Calculated properties

We ran r2SCAN meta-GGA on monoclinic ordered K$_{1.5}$Na$_{0.5}$AuAs (P2$_{1}$/m) and found that its optical permittivity ε$_{opt}$ is 7.58.
We ran r2SCAN meta-GGA on rhombohedral Na$_{2}$H(OH) (R3m) and found that its optical permittivity ε$_{opt}$ is 2.35, its frequency of the lowest-lying optic mode at the zone centre is 99 cm⁻¹ and its max. Gamma-point phonon frequency (incl. LO/TO splitting) is 3731 cm⁻¹.
When cubic CuBC$_{4}$N$_{4}$ (P$\bar{4}$3m) is calculated with r2SCAN meta-GGA, the optical permittivity ε$_{opt}$ is 3.14.
We ran r2SCAN meta-GGA on NaBaFeH7 (C2221) and found that its optical permittivity ε$_{opt}$ is 3.46, its frequency of the lowest-lying optic mode at the zone centre is 52 cm⁻¹, its max. Gamma-point phonon frequency (incl. LO/TO splitting) is 1991 cm⁻¹ and its mean infrared-active phonon frequency is 118 cm⁻¹.
When rhombohedral Y$_{2}$TeF$_{4}$ (R$\bar{3}$m) is calculated with r2SCAN meta-GGA, the optical permittivity ε$_{opt}$ is 4.82, the minimum optical vibrational frequency is 94 cm⁻¹ and the max. Gamma-point phonon frequency (incl. LO/TO splitting) is 465 cm⁻¹.
When monoclinic RbTl$_{2}$Cr$_{3}$O$_{12}$ (C2/m) is calculated with r2SCAN meta-GGA, the optical permittivity ε$_{opt}$ is 3.81.
When monoclinic Na$_{2}$Tl$_{2}$SiSe$_{4}$ (C2/c) is calculated with r2SCAN meta-GGA, the optical permittivity ε$_{opt}$ is 5.87.
We ran r2SCAN meta-GGA on orthorhombic Ca$_{5}$MgP$_{4}$ (Pnma) and found that its optical permittivity ε$_{opt}$ is 7.28.
We ran r2SCAN meta-GGA on orthorhombic RbBeBr$_{3}$ (Immm) and found that its optical permittivity ε$_{opt}$ is 2.84.
When K3Be4(P3O10)(PO4)2 (P21212) is calculated with r2SCAN meta-GGA, the optical permittivity ε$_{opt}$ is 2.23.
We ran r2SCAN meta-GGA on triclinic Te$_{7}$O$_{12}$F$_{4}$ (P1) and found that its optical permittivity ε$_{opt}$ is 3.95.
We ran r2SCAN meta-GGA on monoclinic LiY$_{2}$AgO$_{4}$ (C2) and found that its optical permittivity ε$_{opt}$ is 4.27, its frequency of the lowest-lying optic mode at the zone centre is -14 cm⁻¹ and its max. Gamma-point phonon frequency (incl. LO/TO splitting) is 580 cm⁻¹.
When orthorhombic BaLuBiS$_{4}$ (Pnma) is calculated with DFT (PBEsol), the optical permittivity ε$_{opt}$ is 8.28, the frequency of the lowest-lying optic mode at the zone centre is 37 cm⁻¹, the max. Gamma-point phonon frequency (incl. LO/TO splitting) is 316 cm⁻¹ and the mean infrared-active phonon frequency is 128 cm⁻¹.
When cubic Na$_{3}$SbS$_{4}$ (I$\bar{4}$3m) is calculated with DFT (PBEsol), the optical permittivity ε$_{opt}$ is 5.08, the frequency of the lowest-lying optic mode at the zone centre is 61 cm⁻¹, the max. Gamma-point phonon frequency (incl. LO/TO splitting) is 384 cm⁻¹ and the in-phase vibration frequency of Na and its periodic replicas is 131 cm⁻¹.
When K2NiF4-type Rb$_{2}$ZnF$_{4}$ (I4/mmm) is calculated with r2SCAN meta-GGA, the optical permittivity ε$_{opt}$ is 2.20, the frequency of the lowest-lying optic mode at the zone centre is 79 cm⁻¹ and the max. Gamma-point phonon frequency (incl. LO/TO splitting) is 424 cm⁻¹.
We ran r2SCAN meta-GGA on hexagonal LuAlO$_{3}$ (P6$_{3}$/mmc) and found that its optical permittivity ε$_{opt}$ is 3.59, its frequency of the lowest-lying optic mode at the zone centre is 83 cm⁻¹, its max. Gamma-point phonon frequency (incl. LO/TO splitting) is 850 cm⁻¹ and its mean infrared-active phonon frequency is 215 cm⁻¹.
We ran r2SCAN meta-GGA on rhombohedral BaB$_{2}$O$_{4}$ (R3c) and found that its optical permittivity ε$_{opt}$ is 2.69, its frequency of the lowest-lying optic mode at the zone centre is 54 cm⁻¹ and its max. Gamma-point phonon frequency (incl. LO/TO splitting) is 1548 cm⁻¹.
We ran r2SCAN meta-GGA on monoclinic AsSeI (P2$_{1}$/c) and found that its optical permittivity ε$_{opt}$ is 8.76.
We ran r2SCAN meta-GGA on ZrCl4 (I41/amd) and found that its optical permittivity ε$_{opt}$ is 4.60.
When Ba3Zr2Te2S5 (I4/mmm) is calculated with r2SCAN meta-GGA, the optical permittivity ε$_{opt}$ is 8.63.
When triclinic TiNbO$_{3}$N (P$\bar{1}$) is calculated with r2SCAN meta-GGA, the optical permittivity ε$_{opt}$ is 8.15, the frequency of the lowest-lying optic mode at the zone centre is 141 cm⁻¹, the max. Gamma-point phonon frequency (incl. LO/TO splitting) is 816 cm⁻¹, the lowest polar phonon frequency is 205 cm⁻¹ and the static birefringence is 1.21.
When Na2InAlS4 (I-4) is calculated with r2SCAN meta-GGA, the optical permittivity ε$_{opt}$ is 4.06.
When HgCdS2 (Ibam) is calculated with r2SCAN meta-GGA, the optical permittivity ε$_{opt}$ is 6.31.
When tetragonal KNa$_{2}$VO$_{4}$ (I$\bar{4}$2m) is calculated with r2SCAN meta-GGA, the optical permittivity ε$_{opt}$ is 2.71, the minimum optical vibrational frequency is 123 cm⁻¹, the max. Gamma-point phonon frequency (incl. LO/TO splitting) is 890 cm⁻¹ and the Pekar factor 1/ε$_{∞}$ − 1/ε_0 is 0.225.